| Crystal | Space group | Case | Functional | Remark | Result |
|---|---|---|---|---|---|
| GaAlAs2 (P-4m2) with Mg on 6.25% of the Al sites (6.8×10²⁰ cm⁻³) | - | ordered alloy, periodic array of neutral dopants, at the undoped r2SCAN lattice, no spin-orbit coupling | HSE06 on r2SCAN geometries | this method missed its lab check | computed dopant-induced band-gap change ΔEg between host-derived band edges -0.056 eV |
| Er-substituted polar orthorhombic Hf0.5Zr0.5O2 with Er on 6.25% of cation sites and 1.56% of the O sites vacant to compensate it | - | (001)-oriented film at 0% epitaxial strain, biaxial, one Hf15Zr15Er2O63 special quasirandom structure, uniform switching through the t-phase | PBEsol | not checked against measurements | ferroelectric switching barrier 45.6 meV per formula unit; ΔE between final and initial polarization states, E_final − E_initial, with dopants kept on their original sites 13.5 meV per formula unit; Ps along c (ΔP/2) 49.5 μC/cm² |
| diamond-cubic Ge | Fd-3m | S on Ge's site next to Sn on Ge's site, net spin 0 μB at charge +2 and 1 μB at charge +1 | DD-r2SCAN + one-dimensional multiphonon theory with HSE06 coupling | other routes probably dominate; such values missed their lab check badly, and real capture can be far faster | direct NMP hole capture cross section, 300 K, charge state +1 3.3e-19 cm² |
| reaction 2 Co(tmeda)Cl2(g) + 13 AlH3(N(CH3)3)(g) → Co2Al9(s) + 4 AlCl(g) + 13 N(CH3)3(g) + 4 C2H4(g) + 4 HCN(g) + 51/2 H2(g) | - | tmeda: tetramethylethylenediamine | r2SCAN+rVV10//rev-vdW-DF2 | this method missed its lab check, putting depositions too far uphill | electronic contribution to the reaction energy 15.17 eV; Gibbs reaction energy at 200 °C, all gases at 1 bar each -10.22 eV; Gibbs reaction energy at 300 °C, all gases at 1 bar each -14.86 eV; Gibbs reaction energy at 400 °C, all gases at 1 bar each -19.54 eV |